Simulation summary

PBEsol+D3 run on Ga2SiSe in #122, +1% (100) biaxial strain, out-of-plane dimension fixed finished: energy relative to the unstrained cell = 1.822 meV/atom, mean in-plane stress, positive in tension = 1.359 GPa